{"compound": "low-temperature Li3AsO4", "system": "+1% biaxial strain in the (001) plane", "method": "PET-OMAD-S (machine-learned potential)", "energy relative to the unstrained structure [meV atom⁻¹]": 0.913, "average in-plane stress (σxx + σyy)/2 (tensile > 0) [GPa]": 1.363}
{"compound": "orthorhombic Pd3Ag3Sn2", "space_group": "Pmm2", "system": "+3% biaxial strain in the (001) plane", "method": "MACE-MPA-0 (machine-learned potential)", "energy relative to the unstrained structure [meV atom⁻¹]": 10.02, "average in-plane stress (σxx + σyy)/2 (tensile > 0) [GPa]": 2.835}
{"compound": "TiSTe", "system": "ultrathin sheet, +1% uniaxial strain along a shortest lattice vector", "method": "PET-OMat-S (machine-learned potential)", "energy relative to the unstrained structure [meV atom⁻¹]": 0.473, "uniaxial stress as force per unit width (positive for tension) [N/m]": 0.425}
{"compound": "rhombohedral Ge3SiC", "space_group": "R3m", "system": "-3% uniaxial strain along [0001]", "method": "GFN1-xTB (tight binding)", "energy relative to the unstrained structure [meV atom⁻¹]": 8.304, "σ (uniaxial, tension positive) [GPa]": -4.559}
{"compound": "rock-salt InN", "space_group": "Fm-3m", "system": "-0.75% biaxial strain in the (001) plane", "method": "PBEsol", "energy relative to the unstrained structure [meV atom⁻¹]": 1.543, "average in-plane stress (σxx + σyy)/2 (tensile > 0) [GPa]": -2.411}
{"compound": "rhombohedral ordered Ga0.5Al0.5P0.5Sb0.5", "space_group": "R3m", "system": "-2.25% biaxial strain in the (0001) plane", "method": "MACE-MPA-0 (machine-learned potential)", "energy relative to the unstrained structure [meV atom⁻¹]": 10.14, "average in-plane stress (σxx + σyy)/2 (tensile > 0) [GPa]": -2.934}
{"compound": "trigonal AgCu2Au", "space_group": "P3m1", "system": "-2.4% biaxial strain in the (10-10) plane", "method": "revPBE", "remark": "doubtful", "energy relative to the unstrained structure [meV atom⁻¹]": 8.439}
{"compound": "K2CdSe2O6", "space_group": "R-3m", "system": "-1% biaxial strain in the (0001) plane", "method": "PET-OMat-S (machine-learned potential)", "energy relative to the unstrained structure [meV atom⁻¹]": 1.237, "average in-plane stress (σxx + σyy)/2 (tensile > 0) [GPa]": -1.171}
{"compound": "cubic NiS", "space_group": "Fm-3m", "system": "-1% biaxial strain in the (001) plane", "method": "CHGNet 0.3.0 (machine-learned potential)", "energy relative to the unstrained structure [meV atom⁻¹]": 5.786, "average in-plane stress (σxx + σyy)/2 (tensile > 0) [GPa]": -5.872}
{"compound": "rutile TiO2", "system": "-1.5% uniaxial strain along [001]", "method": "GFN1-xTB (tight binding)", "energy relative to the unstrained structure [meV atom⁻¹]": 1.734, "σ (uniaxial, tension positive) [GPa]": -4.072}
{"compound": "tetragonal CuInGeSe4", "space_group": "I-4", "system": "-2% biaxial strain in the (001) plane", "method": "PBE+D3(BJ)", "energy relative to the unstrained structure [meV atom⁻¹]": 2.411, "average in-plane stress (σxx + σyy)/2 (tensile > 0) [GPa]": -0.807}
{"compound": "GaAl2P3", "space_group": "C222", "system": "-3% biaxial strain in the (010) plane, other dimensions held", "method": "GFN1-xTB (tight binding)", "energy relative to the unstrained structure [meV atom⁻¹]": 20.11, "average in-plane stress (σxx + σyy)/2 (tensile > 0) [GPa]": -5.382}
{"compound": "orthorhombic Pb2LaNbO6", "space_group": "Pmm2", "system": "-1% uniaxial strain along [001]", "method": "PBE", "energy relative to the unstrained structure [meV atom⁻¹]": 0.197, "σ (uniaxial, tension positive) [GPa]": -0.344}
{"compound": "VMnAl2B2", "space_group": "Amm2", "system": "+1% biaxial strain in the (001) plane", "method": "PET-OMat-S (machine-learned potential)", "energy relative to the unstrained structure [meV atom⁻¹]": 2.161, "average in-plane stress (σxx + σyy)/2 (tensile > 0) [GPa]": 3.150}
{"compound": "trigonal NiIrCo", "space_group": "P3m1", "system": "+1.5% shear strain between [0001] and [11-20]", "method": "PET-OMat-S (machine-learned potential)", "energy relative to the unstrained structure [meV atom⁻¹]": 0.850, "shear stress [GPa]": 1.470}
{"compound": "orthorhombic ordered In0.5Al0.5P0.5As0.5", "space_group": "Pmm2", "system": "-0.75% biaxial strain in the (001) plane", "method": "PBEsol", "energy relative to the unstrained structure [meV atom⁻¹]": 0.848, "average in-plane stress (σxx + σyy)/2 (tensile > 0) [GPa]": -0.747}
{"compound": "tetragonal ordered InP0.2As0.8", "space_group": "I-4", "system": "+2% biaxial strain in the (001) plane, other dimensions held", "method": "PBEsol", "energy relative to the unstrained structure [meV atom⁻¹]": 8.273, "average in-plane stress (σxx + σyy)/2 (tensile > 0) [GPa]": 2.307}
{"compound": "orthorhombic ordered Mo0.5W0.5O3", "space_group": "Amm2", "system": "-0.8% biaxial strain in the (001) plane", "method": "PET-OMat-S (machine-learned potential)", "energy relative to the unstrained structure [meV atom⁻¹]": 1.801, "average in-plane stress (σxx + σyy)/2 (tensile > 0) [GPa]": -2.482}
{"compound": "trigonal ordered GaAs0.875P0.125", "space_group": "P3m1", "system": "-0.8% biaxial strain in the (0001) plane", "method": "PET-MAD-S 1.6+D3(BJ) (machine-learned potential)", "energy relative to the unstrained structure [meV atom⁻¹]": 1.401, "average in-plane stress (σxx + σyy)/2 (tensile > 0) [GPa]": -1.322}
{"compound": "trigonal HfZrCrN3", "space_group": "P3m1", "system": "+1.5% uniaxial strain along [1-100], other dimensions held", "method": "PET-OMat-S (machine-learned potential)", "energy relative to the unstrained structure [meV atom⁻¹]": 3.234, "σ (uniaxial, tension positive) [GPa]": 6.190}
{"compound": "trigonal LaYO3", "space_group": "P3m1", "system": "+1.5% biaxial strain in the (10-10) plane", "method": "PBE", "energy relative to the unstrained structure [meV atom⁻¹]": 1.298, "average in-plane stress (σxx + σyy)/2 (tensile > 0) [GPa]": 0.981}
{"compound": "Al2NP", "space_group": "P3m1", "system": "+1% biaxial strain in the (0001) plane", "method": "SevenNet-l3i5 (machine-learned potential)", "energy relative to the unstrained structure [meV atom⁻¹]": 1.769, "average in-plane stress (σxx + σyy)/2 (tensile > 0) [GPa]": 1.896}
{"compound": "cubic C", "space_group": "Fd-3m", "system": "-1% biaxial strain in the (001) plane", "method": "r2SCAN", "energy relative to the unstrained structure [meV atom⁻¹]": 4.534, "average in-plane stress (σxx + σyy)/2 (tensile > 0) [GPa]": -12.49}
{"compound": "wurtzite Si0.5Ge0.5", "space_group": "P63mc", "system": "-2.25% uniaxial strain along [1-100], other dimensions held", "method": "LDA", "energy relative to the unstrained structure [meV atom⁻¹]": 6.009, "σ (uniaxial, tension positive) [GPa]": -4.224}
{"compound": "WS2", "system": "ultrathin sheet, -2% biaxial strain in its plane", "method": "SevenNet-0 (machine-learned potential)", "energy relative to the unstrained structure [meV atom⁻¹]": 12.97, "mean in-plane 2D stress (positive = tensile) [N/m]": -3.687}
{"compound": "Ni2PCl", "space_group": "P-4m2", "system": "+2% biaxial strain in the (001) plane", "method": "MACE-MPA-0 (machine-learned potential)", "energy relative to the unstrained structure [meV atom⁻¹]": 2.967, "average in-plane stress (σxx + σyy)/2 (tensile > 0) [GPa]": 1.441}
{"compound": "Mg2CdPb", "space_group": "Pmm2", "system": "-2% biaxial strain in the (100) plane", "method": "MACE-MPA-0 (machine-learned potential)", "energy relative to the unstrained structure [meV atom⁻¹]": 1.831, "average in-plane stress (σxx + σyy)/2 (tensile > 0) [GPa]": -0.528}
{"compound": "monoclinic ScInAlN3", "space_group": "Cm", "system": "-1.2% biaxial strain in the (001) plane", "method": "PET-OMAD-S (machine-learned potential)", "energy relative to the unstrained structure [meV atom⁻¹]": 2.839, "average in-plane stress (σxx + σyy)/2 (tensile > 0) [GPa]": -2.966}
{"compound": "triclinic CsTlAs2F12", "space_group": "P-1", "system": "-3.6% biaxial strain in the (001) plane, other dimensions held", "method": "PBEsol", "energy relative to the unstrained structure [meV atom⁻¹]": 5.271, "average in-plane stress (σxx + σyy)/2 (tensile > 0) [GPa]": -1.640}
{"compound": "rhombohedral CrGaO3", "space_group": "R32", "system": "+2.25% biaxial strain in the (0001) plane, other dimensions held", "method": "PET-OMat-S (machine-learned potential)", "energy relative to the unstrained structure [meV atom⁻¹]": 14.60, "average in-plane stress (σxx + σyy)/2 (tensile > 0) [GPa]": 9.749}
{"compound": "α-Si3N4", "system": "-1% biaxial strain in the (0001) plane", "method": "PET-OMat-S (machine-learned potential)", "energy relative to the unstrained structure [meV atom⁻¹]": 3.201, "average in-plane stress (σxx + σyy)/2 (tensile > 0) [GPa]": -4.782}
{"compound": "triclinic ordered Hf0.25Zr0.75S2", "space_group": "P1", "system": "-0.8% uniaxial strain along [100]", "method": "CHGNet 0.3.0 (machine-learned potential)", "energy relative to the unstrained structure [meV atom⁻¹]": 0.199, "σ (uniaxial, tension positive) [GPa]": -0.325}